Simulation summary

formula	system	method	remark	result
a 4-atom W cluster on bare Si(100), with buckled dimers (p(2×2))	lowest flat-lying form	r2SCAN+rVV10	an atom lies within the surface; the flat form isn't level	shortest W-W bond length in the cluster 2.42 Å; d_min to surface Si 2.53 Å; cluster net charge from Bader analysis 1.33 e; sum of the Hirshfeld spin moments of the cluster atoms 0.0 μB; metal–support adhesion energy of the whole cluster, with the free cluster held in its adsorbed shape (positive if bound) 14.05 eV
tungsten cluster (n = 4) on a bare ZrN(100) substrate	lowest-energy 2D structure, lying flat	r2SCAN+rVV10	-	shortest W-W bond length in the cluster 2.50 Å; d_min to surface N 2.01 Å; cluster net charge from Bader analysis -0.40 e; sum of the Hirshfeld spin moments of the cluster atoms 3.8 μB; metal–support adhesion energy of the whole cluster, with the free cluster held in its adsorbed shape (positive if bound) 12.30 eV
5-atom W cluster on TiN(111), with a full layer of O in the places of the next N, and H on one O in three	energetically preferred 3D or upright adsorption geometry	r2SCAN+rVV10	an idealized termination	shortest W-W bond length in the cluster 2.35 Å; d_min to surface O 2.07 Å; cluster net charge from Bader analysis 1.59 e; sum of the Hirshfeld spin moments of the cluster atoms 0.0 μB; metal–support adhesion energy of the whole cluster, with the free cluster held in its adsorbed shape (positive if bound) 5.06 eV
a 4-atom W cluster on bare WC(0001), ending in W	lowest heaped or upright form	r2SCAN+rVV10	the program warned about an electronic state	shortest W-W bond length in the cluster 2.40 Å; d_min to surface W 2.60 Å; cluster net charge from Bader analysis -0.15 e; sum of the Hirshfeld spin moments of the cluster atoms 1.4 μB; metal–support adhesion energy of the whole cluster, with the free cluster held in its adsorbed shape (positive if bound) 14.66 eV
W_4 on bare β-Mo2N-type tetragonal W2N(001)	lowest-energy 2D structure, lying flat	GGA-PBEsol	the surface is metastable, as it has a lower form	shortest W-W bond length in the cluster 2.54 Å; d_min to surface N 1.96 Å; cluster net charge from Bader analysis -0.01 e; sum of the Hirshfeld spin moments of the cluster atoms 0.0 μB; metal–support adhesion energy of the whole cluster, with the free cluster held in its adsorbed shape (positive if bound) 19.96 eV
W_3 on clean α-Al2O3(0001)	energetically preferred 3D or upright adsorption geometry	r2SCAN+rVV10	-	shortest W-W bond length in the cluster 2.26 Å; d_min to surface O 2.09 Å; cluster net charge from Bader analysis 0.10 e; sum of the Hirshfeld spin moments of the cluster atoms 0.1 μB; metal–support adhesion energy of the whole cluster, with the free cluster held in its adsorbed shape (positive if bound) 5.24 eV
W_3 cluster on H-terminated 4H-SiC(0001) (one H per top-layer Si atom)	lowest-energy structure found, surface reactions included	r2SCAN+rVV10	it reacts with the surface, and a lower structure may well be missing	shortest W-W bond length in the cluster 2.29 Å; d_min to surface H 1.73 Å; cluster net charge from Bader analysis 1.75 e; sum of the Hirshfeld spin moments of the cluster atoms 0.0 μB; metal–support adhesion energy of the whole cluster, with the free cluster held in its adsorbed shape (positive if bound) 6.66 eV
cluster of 5 W atoms on Ta(110)	energetically preferred 3D or upright adsorption geometry	r2SCAN+rVV10	-	shortest W-W bond length in the cluster 2.41 Å; d_min to surface Ta 2.51 Å; cluster net charge from Bader analysis -1.67 e; sum of the Hirshfeld spin moments of the cluster atoms 0.0 μB; metal–support adhesion energy of the whole cluster, with the free cluster held in its adsorbed shape (positive if bound) 19.80 eV
a 4-atom W cluster on bare GaN(10-10)	lowest heaped or upright form	r2SCAN+rVV10	-	shortest W-W bond length in the cluster 2.21 Å; d_min to surface N 2.06 Å; cluster net charge from Bader analysis 1.04 e; sum of the Hirshfeld spin moments of the cluster atoms 0.0 μB; metal–support adhesion energy of the whole cluster, with the free cluster held in its adsorbed shape (positive if bound) 8.20 eV
W_3 on clean Ge(100)-p(2×2) with buckled dimers	lowest-energy structure found, surface reactions included	r2SCAN+rVV10	may include a change of the surface itself; an atom lies within the surface; it reacts with the surface, and a lower structure may well be missing	shortest W-W bond length in the cluster 2.37 Å; d_min to surface Ge 2.43 Å; cluster net charge from Bader analysis 1.20 e; sum of the Hirshfeld spin moments of the cluster atoms 0.0 μB; metal–support adhesion energy of the whole cluster, with the free cluster held in its adsorbed shape (positive if bound) 12.87 eV
a 5-atom W cluster on monolayer MoSe2	lowest heaped or upright form	r2SCAN+rVV10	-	shortest W-W bond length in the cluster 2.33 Å; d_min to surface Se 2.55 Å; cluster net charge from Bader analysis 1.17 e; sum of the Hirshfeld spin moments of the cluster atoms 1.1 μB; metal–support adhesion energy of the whole cluster, with the free cluster held in its adsorbed shape (positive if bound) 4.16 eV
2-atom W cluster on bare NiSi(010), in the setting Pnma, whose b is the shortest axis	lowest-energy structure found, surface reactions included	r2SCAN+rVV10	may include a change of the surface itself; it reacts with the surface, and a lower structure may well be missing; the thin slab distorts; the surface is metastable, as it has a lower form	shortest W-W bond length in the cluster 2.86 Å; d_min to surface Si 2.36 Å; cluster net charge from Bader analysis 0.41 e; sum of the Hirshfeld spin moments of the cluster atoms 0.0 μB; metal–support adhesion energy of the whole cluster, with the free cluster held in its adsorbed shape (positive if bound) 12.22 eV